Computed values

Crystal & Space group & Theory & Result & observed \\
\hline
orthorhombic SrPdIn$_{2}$ & No. 63 & optB86b-vdW & mass density 7.22 g/cm³; energy relative to competing phases -37 meV atom⁻¹; density of states at the Fermi level 0.44 per eV per atom & - \\
Pd3Pb2S2 & R-3m & r²SCAN+rVV10 & mass density 9.27 g/cm³; energy relative to competing phases 8 meV atom⁻¹; crystal binding energy relative to isolated atoms 4.13 eV per atom; density of states at the Fermi level 0.29 per eV per atom & Pd3Pb2S2 (laflammeite, monoclinic): density = 9.41 g/cm³ (natural mineral, calculated from X-ray cell) \\
orthorhombic Ba$_{2}$Pd & No. 62 & r²SCAN & mass density 5.56 g/cm³; energy relative to competing phases 81 meV atom⁻¹; crystal binding energy relative to isolated atoms 3.10 eV per atom; density of states at the Fermi level 0.77 per eV per atom & - \\
orthorhombic SnGeSe$_{2}$ & No. 26 & vdW-DF-cx & mass density 5.96 g/cm³; energy relative to competing phases 10 meV atom⁻¹ & - \\
cubic Sc$_{3}$GaC & No. 221 & r²SCAN & mass density 4.04 g/cm³; energy relative to competing phases -154 meV atom⁻¹; crystal binding energy relative to isolated atoms 5.29 eV per atom; density of states at the Fermi level 0.07 per eV per atom & - \\
monoclinic LiCa$_{3}$Zr$_{3}$TaO$_{12}$ & No. 4 & r²SCAN & mass density 5.16 g/cm³; energy relative to competing phases 8 meV atom⁻¹; crystal binding energy relative to isolated atoms 6.78 eV per atom & - \\
orthorhombic SrCu$_{2}$GeSe$_{4}$ & No. 40 & r²SCAN+rVV10 & mass density 5.34 g/cm³; energy relative to competing phases 13 meV atom⁻¹; crystal binding energy relative to isolated atoms 3.94 eV per atom & density = 5.279 g/cm³ (orthorhombic, single crystal, from X-ray cell) \\
monoclinic scandium(III) tellurite (Sc$_{2}$(TeO$_{3}$)$_{3}$) & No. 14 & r²SCAN & mass density 4.82 g/cm³; energy relative to competing phases 7 meV atom⁻¹; crystal binding energy relative to isolated atoms 4.97 eV per atom & - \\